Simulation summary

PBEsol on r²SCAN+rVV10 geometries run on a free-standing (101) film of 8 cation layers cut from polar orthorhombic (Pca21) ZrO2, polar axis c, with 1 × (O²⁻ added on the positive face and O²⁻ taken off on the negative face) per 37 Å² cell (remark: not checked against measurements; includes the effect of the field from its faces' net charge) finished: slab energy in excess of the bulk crystal divided by the total area of both surfaces = 1.662 J m-2, energy measured from that of the bulk P21/c monoclinic structure = 533.2 meV per cation, formation energy per surface charge pair, referenced to the bare film (negative values are favorable) = -0.562 eV
PBEsol on r²SCAN+rVV10 geometries run on a free-standing (001) film of 6 cation layers cut from polar orthorhombic (Pca21) HfO2, polar axis c, with 2 × (O replaced by 2 F) on each face per 26 Å² cell, faces named by its polarization as cut (remark: not checked against measurements; the film left that phase as it relaxed, and what it became depends on the search) finished: slab excess energy over the bulk crystal and isolated HF and H2O at 0 K, divided by the combined area of both faces = -1.383 J m-2, excess energy over the bulk monoclinic (P21/c) polymorph and free HF and H2O molecules at 0 K = -317.0 meV per cation, vacuum level of the positively polarized surface relative to the negatively polarized surface = 0.00 eV